CuInP2S6-type monolayer of CuInP2Se6 at the transition state of uniform polarization reversal, the polar form is taken with its dipole pointing up, doped by two symmetric gates, carriers at 300 K, atoms held fixed
functional: LDA
remark: not checked against measurements
electronic free energy relative to its polar form with 10×10¹³ holes per cm²: -96.11 meV per 10-atom cell
electronic free energy relative to its polar form with 3×10¹³ holes per cm²: 8.71 meV per 10-atom cell
electronic free energy relative to its polar form with 1×10¹³ holes per cm²: 39.80 meV per 10-atom cell
electronic free energy relative to its polar form with no carriers: 55.65 meV per 10-atom cell
electronic free energy relative to its polar form with 1×10¹³ electrons per cm²: 55.11 meV per 10-atom cell
electronic free energy relative to its polar form with 3×10¹³ electrons per cm²: 50.02 meV per 10-atom cell